DFT results

- LaYLu<sub>4</sub>N<sub>6</sub> (C2, #5): GGA-PBEsol ΔH<sub>f</sub> -1.76 eV atom⁻¹
- KH4MnO2Cl3 (P-1), neutral K vacancy, 44-atom cell: r2SCAN meta-GGA M<sub>tot</sub> per cell 19 μ_B, maximum atom-resolved spin moment 4.287 μ_B
- VCuAl (P4/nmm, #129), (001) face, 8.4 Å thick: HSE06 hybrid DFT mean density of states in a window of roughly ±0.2 eV centred on E<sub>F</sub> 0.381 states/eV per atom
- HgIn<sub>4</sub>P<sub>4</sub>S (R3m, #160), Ga<sub>In</sub> (site 2 of 4), substituted fraction x = 1/16: HSE06 hybrid DFT substitutional energy -0.20 eV
- Rb<sub>2</sub>ZrCl<sub>4</sub>Br<sub>2</sub> (I4/m, #87), (101) face, 11.9 Å thick: GAM (remark: doubtful: it includes the strain energy of another functional's geometry) surface energy σ 0.08 J/m2
- Ga<sub>6</sub>AsP<sub>5</sub> (R3, #146): WC average volume per atom 21.0 Å³/atom
- Pt<sub>8</sub>Ag (P-31m, #162): MS1 mean density of states in a window of roughly ±0.2 eV centred on E<sub>F</sub> 1.400 states/eV per atom
- SrMgPd2 (R-3m), (11-20) surface, 6.8 Å film: HSE03 mean density of states in a window of roughly ±0.2 eV centred on E<sub>F</sub> 0.418 states/eV per atom